Simulation summary

According to r2SCAN+U shifted to the HSE06 gap, MgV₅O₁₂ (space group #1) has a theoretical E_onset − Eg of 0.07 eV, a photon energy at which the direct absorption coefficient reaches 10 μm⁻¹ of 1.90 eV, an optical absorption coefficient for vertical transitions at a wavelength of 589 nm of 8.5 per μm and an ideal PCE at 0.5 μm absorber thickness (direct transitions only) of 26.3 %.